Within r²SCAN+rVV10, the etch step (*Si)Si(OH)3 + H2O(g) + NH3(g) → *SiH + NH3(g) + Si(OH)4(g) (H2O breaking the last Si-Si back bond, with NH3 as the proton's relay; once the site has reacted with 2 H2O) on slab of Si(110) whose top-layer atoms are each capped with one H (in-plane cell area of 1.25 nm²) (remark: may include the relief of strain in an etched pit) is found to have an interatomic distance between the newly bonded Si and H atoms in the product of 1.49 Å.